DFT results

Compound  Symmetry  Theory  Result
tetragonal LaPdPtSb2  P4/nmm  DFT-r2SCAN  density of states at the Fermi level with spin-orbit coupling 0.28 per eV per atom
monoclinic Pt5Sc  C2/m  DFT-r2SCAN  density of states at the Fermi level with spin-orbit coupling 0.79 per eV per atom; spin-orbit-corrected cohesive energy E_coh 5.64 eV/atom
TiMnPt2  Pmmm  DFT-r2SCAN  density of states at the Fermi level with spin-orbit coupling 0.66 per eV per atom; spin-orbit-corrected cohesive energy E_coh 5.40 eV/atom
monoclinic Ag3SbSn  P21/m  DFT-r2SCAN  density of states at the Fermi level with spin-orbit coupling 0.36 per eV per atom